Calculated properties

Formula & Functional & N 1s BE shift [eV] & Right-atom Si 2p BE shift [eV] \\
\hline
O-bridged dimer NC-Si-O-Si-Cl (ε = +1.5%) & VASP (PBE, half hole) & -1.08 & 1.50 \\